Computed values

antimony trisulfide (Sb2S3) [R-3m, No. 166] by r²SCAN+rVV10 -> in-plane (ab) hole effective mass 0.59 m₀, effective hole mass along the crystallographic c axis 0.55 m₀
C18H20N4NiO6 [P-1, No. 2] by r²SCAN+rVV10 -> effective hole mass mh parallel to [110] 1.1 m₀, hole mass 12° off the ab-plane normal 15 m₀
C6H7BrO4 [P-1, No. 2] by r²SCAN+rVV10 -> hole effective mass at 9° from the normal to the ac plane 4.4 m₀, hole effective mass mh* at 30° to the [101] axis 11 m₀, hole effective mass mh* at 6° to the [10−1] axis 16 m₀
K2VBr6 [C2/m, No. 12] by r²SCAN+U+rVV10 -> mh* (∥ b) 1.4 m₀, hole effective mass mh* at 3° to the [10−1] axis 1.7 m₀, hole mass 22° off the ab-plane normal 3.8 m₀